| crystal | space group | case | method | remark | theoretical bandgap [eV] |
|---|---|---|---|---|---|
| YScAu2Ga2 | - | (11-20)-oriented slab, ca. 9 Å thick | r²SCAN | - | 0.00 |
| (11-20) MoMnGaC surface | P-3m1 | t_film = 7.4 Å | r²SCAN | - | 0.00 |
| Ca5Mg3C16 | Fmmm | - | GGA-PBEsol | - | 1.68 |
| (0001) Fe3Ni surface | R-3m | t_film = 4.8 Å | HSE06 | - | 0.00 |
| (101) NaPoSe2 surface | I41/amd | t_film = 10.7 Å | TM | - | 0.00 |
| AsP2S6 | P-31m | - | LDA | - | 0.00 |
| (110) TiPd4 surface | I4/m | t_film = 4.4 Å | PBEsol+DMFT | - | 0.00 |
| Si2Te2I | P-1 | - | GLLB-SC | - | 2.33 |
| (010) Mg2Y3Au3In surface | Amm2 | t_film = 19.5 Å | GGA-PBEsol | - | 0.00 |
| CsRbAuCl | R3m | (11-20) surface, 7.2 Å film | r²SCAN | - | 3.12 |
| TiCuAl3 | P3m1 | - | r²SCAN | - | 0.00 |
| (100) V5Ru2Fe surface | I4/mmm | t_film = 4.1 Å | HISS | - | 0.00 |
| Ca3MgAg2Tl6Al3 | F222 | - | SOGGA11 | - | 0.00 |
| Sr3AsSb | Pmmn | - | HSE06 | - | 1.44 |
| Y4ScAg5 | P4/mmm | - | GGA-PBEsol | - | 0.00 |
| (001) NbNiAs surface | Pnma | t_film = 3.6 Å | BLYP | - | 0.00 |
| CsBiSTe | R3m | - | Hartree-Fock | - | 6.46 |
| (110) MnRhNiGa surface | F-43m | t_film = 6.2 Å | r2SCAN+rVV10 | - | 0.00 |
| MoPb3O8 | Immm | - | GGA-PBEsol | - | 0.00 |
| Ba2Fe3CuGa10 | Cm | - | PBEsol+DMFT | - | 0.00 |
| FeCuSbAsO6 | R3 | - | HSE06 | doubtful: the gap is so narrow that the bands may be crossed or inverted | 0.13 |
| (10-10) BaPdIn surface | P-62m | t_film = 20.1 Å | HSE06 | - | 0.00 |
| HgZn2SSe2 | Cm | (010) surface, 8.0 Å film | GGA-PBEsol | - | 1.40 |
| (001) ScPtAg surface | P4/nmm | t_film = 8.7 Å | LDA | - | 0.00 |